Calculations on RbCsNa2SeS [Imm2] with PBEsol yield a static dielectric constant of 9.6.
Calculations on Y₂NiAg [Amm2, No. 38] (+2.25% [001]/[100] shear strain) with r²SCAN yield a mean distance to the nearest neighbour of 2.853 Å, a shortest distance from Y to its first shell of neighbours of 2.931 Å and a longest distance from Y to its first shell of neighbours of 3.051 Å.
With PBEsol, we obtain for SrCr₂C₂ [I4/mmm, No. 139] (biaxially strained by -0.5% in the (001) plane) a volume of 13.7 Å³ per atom.
Calculations on MnTe (manganese(II) telluride) [P6₃mc, No. 186] (in the CdTe lattice) with PBEsol+DMFT yield a largest lasting moment of a d shell in the paramagnet of 4.854 μB and a largest instantaneous moment of a d shell of 4.869 μB.
With r2SCAN+rVV10, we obtain for Cs₂Ge₂O₃ [R3̄m, No. 166] a calculated band gap of 1.37 eV.
With MS0, we obtain for IrNiCu [I4mm] (at 5 GPa) a calculated band gap of 0.00 eV.
Calculations on In₂Ga₂NSb₃ [P3m1, No. 156] with r²SCAN yield a formation energy of 0.19 eV per atom.
Calculations on K₂HgSnSSe₃ [Cm, No. 8] with PBEsol yield a calculated smallest direct gap of 0.690 eV.
With PET-MAD-S 1.6 (machine-learned potential), we obtain for Ga3BP4 [R3m] a lowest optical phonon at the zone centre (negative if imaginary) of 73.98 cm⁻¹.
With HSE06, we obtain for ordered Hg₀.₅Zn₀.₅Te [P3m1, No. 156] (remark: without LO-TO splitting) a highest zone-center phonon frequency of 181 cm⁻¹.
With PBEsol, we obtain for YErC₄ [Cmmm, No. 65] (in the LaYC₄ lattice) a net magnetic moment of 0.39 μB per atom.
Calculations on YLuTa₂O₈ [C2, No. 5] with SCAN (remark: doubtful: it includes the strain energy of another functional's geometry) yield an energy of mixing from YTaO4 and LuTaO4 in the C2/c structure of 1.198 meV/atom.
With SOGGA, we obtain for PbGe3 [R-3m] a density of states within about 0.2 eV of the Fermi level of 0.141 states/eV per atom.
With r2SCAN+D3(BJ), we obtain for Cs₂AgF₅ [P4/mmm, No. 123] (remark: doubtful: it includes the strain energy of another functional's geometry) a formation energy of -2.17 eV per atom.
Calculations on CO2 [C2] (-3% biaxial strain in the (001) plane) with MVS yield a calculated smallest direct gap of 9.154 eV.
Calculations on Nb₂VMn₃ [P4/mmm, No. 123] with PBEsol yield a lowest optical phonon at the zone centre (negative if imaginary) of 101.0 cm⁻¹.
Calculations on ZrTaAlC [Cm, No. 8] with r2SCAN+SOC yield a volume of 15.6 Å³ per atom.
Calculations on Sr₄ZnAu [P4/mmm, No. 123] with PET-OMat-S (machine-learned potential) (remark: without LO-TO splitting) yield a highest zone-center phonon frequency of 113 cm⁻¹.
Calculations on ordered Zn₀.₂₅Mg₀.₇₅ [P6̄m2, No. 187] with PBEsol yield a density of states within about 0.2 eV of the Fermi level of 0.373 states/eV per atom, a mean Fermi velocity of 8.970 10⁵ m/s, a Drude plasma energy (mean over directions) of 7.481 eV, a Drude plasma energy (in the basal plane) of 7.364 eV, a Drude plasma energy (along c) of 7.708 eV and a resistivity times mean free path, ρλ (mean over directions) of 9.832 10⁻¹⁶ Ω m².
With PBEsol, we obtain for RbIn₄I₅ [I4/m, No. 87] a volume of 41.2 Å³ per atom.
Calculations on Ga3Al2AsSb4 [Imm2] (+0.75% uniaxial strain along [010]) with PBEsol yield a calculated smallest direct gap of 0.237 eV.
Calculations on Be₂CdZnSe₂S₂ [C2, No. 5] with PBEsol yield a bulk modulus of 74 GPa.
Calculations on CuPb₂P₃ [Imm2, No. 44] with PET-OMAD-S (machine-learned potential) yield a shear modulus (Hill average) of 18.95 GPa, a Young's modulus (Hill average) of 51.50 GPa, a Poisson's ratio (Hill average) of 0.359, a longitudinal speed of sound in a polycrystal of 3.617 km/s, a transverse speed of sound in a polycrystal of 1.698 km/s and an elastic Debye temperature of 197.2 K.
Calculations on Sc2InGaO6 [P-3m1] with PBEsol yield an elastic constant C13 of 85.60 GPa, an elastic constant C33 of 265.6 GPa, an elastic constant C44 of 64.09 GPa, a Poisson's ratio (Hill average) of 0.377, a longitudinal speed of sound in a polycrystal of 6.702 km/s and a transverse speed of sound in a polycrystal of 2.975 km/s.